Simulation summary

| compound | space group | method | modulus of rigidity [GPa] | Young modulus [GPa] |
|---|---|---|---|---|
| Al$_2$BeThYSi$_3$ | P3m1, #156 | r²SCAN | 63 | 154 |
| Al$_7$YLaNaC$_7$ | P3m1, #156 | r²SCAN | 87 | 211 |
| ordered Sn$_{0.2}$Ge$_{0.8}$ | I4$_1$/a, #88 | r²SCAN+rVV10 | 46 | 112 |
| Mo$_3$K$_2$Te$_4$ | Pm$\bar{3}$m, #221 | r²SCAN | 7 | 19 |